DFT results

amorphous SiO2 with 4.1 OH per nm², reaction O-H* + HfCl4 → O-HfCl3* + HCl at a full inhibitor layer of acetic acid (bound by AcOH + OH* → C2H3O2* + H2O; 3.4 per nm²), 1.45 nm² cell, gas at 10 Pa by transition-state theory on ωB97M-V//r²SCAN+rVV10 (remark: not checked against measurements; one patch of a glass that a learned potential made; the slab has a lower form; with estimated vibrations) => log10 of the net turnover frequency in s⁻¹ at 150 °C, neglecting competing reactions -1.1, log10 of the net turnover frequency in s⁻¹ at 250 °C, neglecting competing reactions 1.4, log10 of the net turnover frequency in s⁻¹ at 350 °C, neglecting competing reactions 1.4
amorphous HfO2 with 6.7 OH per nm², reaction Hf(NMe2)4 → HfC8H24N4(H)* (in which the surface's O-H bond parts, with what it took from the surface in brackets; Hf(NMe2)4 = tetrakis(dimethylamido)hafnium) at a full inhibitor layer of pivalic acid (bound by tBuCOOH + OH* → C5H9O2* + H2O; 3.3 per nm²), less one molecule per cell,, 1.19 nm² cell, gas at 10 Pa by transition-state theory on HSE06-D3(BJ)//r²SCAN+rVV10 (remark: not checked against measurements; a product has no bond to the surface, and might desorb; an unconfirmed saddle; one patch of a glass that a learned potential made; the product can fall back, so it assumes a further step that takes 1 s; with estimated vibrations) => log10 of the net turnover frequency in s⁻¹ at 150 °C, neglecting competing reactions -14.8, log10 of the net turnover frequency in s⁻¹ at 250 °C, neglecting competing reactions -16.0, log10 of the net turnover frequency in s⁻¹ at 350 °C, neglecting competing reactions -16.8
β-Si3N4(0001) with 6.0 OH and 6.0 NH per nm², reaction N-H* + MoOF4 → N-MoOF3* + HF, 1.50 nm² cell, gas at 10 Pa by transition-state theory on r²SCAN+rVV10 (remark: this method missed its lab check on sticking probabilities; a lower path may exist; includes a surface proton's move; other bonds change too; the slab has a lower form; with estimated vibrations) => log10 of the net turnover frequency in s⁻¹ at 150 °C, neglecting competing reactions -13.6, log10 of the net turnover frequency in s⁻¹ at 250 °C, neglecting competing reactions -10.8, log10 of the net turnover frequency in s⁻¹ at 350 °C, neglecting competing reactions -9.0, log10 of the net turnover frequency in s⁻¹ at 450 °C, neglecting competing reactions -7.7
amorphous Al<sub>2</sub>O<sub>3</sub> surface with an OH density of 7.2 nm⁻², reaction O-H* + WCl5 → O-WCl4* + HCl at a full inhibitor layer of (dimethylamino)trimethylsilane (bound by SiMe3(NMe2) + H* → SiC3H9* + C2H7N; 2.7 per nm²), less one molecule per cell,, 10 Pa gas pressure, 1.11 nm² cell by transition-state theory on HSE06-D3(BJ)//r²SCAN+rVV10 (remark: not checked against measurements; an unconfirmed saddle; one patch of a glass that a learned potential made; the slab has a lower form; with estimated vibrations) => log10 of the net turnover frequency in s⁻¹ at 250 °C, neglecting competing reactions 4.1, log10 of the net turnover frequency in s⁻¹ at 400 °C, neglecting competing reactions 4.0, log10 of the net turnover frequency in s⁻¹ at 550 °C, neglecting competing reactions 4.0
amorphous TiO<sub>2</sub> surface with an OH density of 4.1 nm⁻², reaction HfCp(NMe2)3 → Hf(C5H5)(NMe2)2* + NMe2* (HfCp(NMe2)3 = (cyclopentadienyl)tris(dimethylamido)hafnium), 10 Pa gas pressure, 1.46 nm² cell by transition-state theory on optB88-vdW//r²SCAN+rVV10 (remark: r2SCAN+rVV10 missed its lab check on sticking probabilities; a higher saddle may lie on the way; one patch of a glass that a learned potential made; the adsorbed molecule has a nearly broken bond; the product can fall back, so it assumes a further step that takes 1 s; with estimated vibrations) => log10 of the net turnover frequency in s⁻¹ at 150 °C, neglecting competing reactions 3.2, log10 of the net turnover frequency in s⁻¹ at 250 °C, neglecting competing reactions 0.9, log10 of the net turnover frequency in s⁻¹ at 350 °C, neglecting competing reactions -2.1, log10 of the net turnover frequency in s⁻¹ at 450 °C, neglecting competing reactions -4.3
clean Ru(0001), reaction [C2H3O2]* + MoO2Cl2 → Cl* + [C2H3O2]MoO2Cl* at a full inhibitor layer of acetic acid (bound by AcOH → C2H3O2* + ½ H2; 7.6 per nm²), 10 Pa gas pressure, 1.57 nm² cell by transition-state theory on r²SCAN+rVV10 (remark: not checked against measurements; a lower path may exist; an unconfirmed saddle; the adsorbed precursor is ionized, so this holds only at about one per cell; the product can fall back, so it assumes a further step that takes 1 s; with estimated vibrations) => log10 of the net turnover frequency in s⁻¹ at 250 °C, neglecting competing reactions -17.0, log10 of the net turnover frequency in s⁻¹ at 400 °C, neglecting competing reactions -16.2, log10 of the net turnover frequency in s⁻¹ at 550 °C, neglecting competing reactions -15.7
bare W(110), reaction [O]* + MoCl5 → Cl* + [O]MoCl4* at a full inhibitor layer of CF3COOH (bound by CF3COOH → C2OF3* + O* + ½ H2; 3.4 per nm²), 1.48 nm² cell, gas at 10 Pa by transition-state theory on rev-vdW-DF2//r²SCAN+rVV10 (remark: not checked against measurements; other bonds change too; the product can fall back, so it assumes a further step that takes 1 s; with estimated vibrations) => log10 of the net turnover frequency in s⁻¹ at 250 °C, neglecting competing reactions -0.1, log10 of the net turnover frequency in s⁻¹ at 400 °C, neglecting competing reactions -3.2, log10 of the net turnover frequency in s⁻¹ at 550 °C, neglecting competing reactions -5.1
bare Cu(111), reaction Ru(EtCp)2 → Ru(EtCp)* + EtCp* (Ru(EtCp)2 = bis(ethylcyclopentadienyl)ruthenium) at a full inhibitor layer of trichloro(propyl)silane (bound by Si(nPr)Cl3 → SiC3H7Cl2* + Cl*; 2.0 per nm²), less one molecule per cell,, 1.48 nm² cell, gas at 10 Pa by transition-state theory on r²SCAN+rVV10 (remark: not checked against measurements; an unconfirmed saddle; the inhibitors move aside, over an unknown barrier; the product can fall back, so it assumes a further step that takes 1 s; with estimated vibrations) => log10 of the net turnover frequency in s⁻¹ at 150 °C, neglecting competing reactions -6.3, log10 of the net turnover frequency in s⁻¹ at 250 °C, neglecting competing reactions -7.3, log10 of the net turnover frequency in s⁻¹ at 350 °C, neglecting competing reactions -8.2